We ran r2SCAN+rVV10 on Nb4InBi (P4mm) and found that its magnetic moment per atom is 0.0 Bohr magnetons per atom.